Simulation summary

We ran r2SCAN+rVV10 on SrCa2Cd3O6 (C2/m) and found that its mixing enthalpy with respect to C2/m SrCa5O6 and C2/m SrCd5O6 is -7.847 meV/atom. We ran HSE06 on La2Ru2SiGe (Imma) and found that its bulk modulus K is 70 GPa. We ran vdW-DF3-opt1 on YScIn2N4 (P4/mmm) and found that its calculated bandgap energy is 0.00 eV. We ran AM05 on full-Heusler LiRh2Si and found that its calculated bandgap energy is 0.00 eV. When Sn4SSeTe2 (Pm) (on the lattice of Ge4SSeTe2) is calculated with HSE06, the calculated bandgap energy is 0.00 eV. When Pd2CoNi (C2/m) is calculated with PBEsol, the magnetization M is 0.80 μB per atom. We ran PBEsol on L10 NiPd (P4/mmm) and found that its bulk modulus K is 209 GPa. When ZrTiN2 (P-3m1) is calculated with LDA, the heat of formation is -2.12 eV/atom.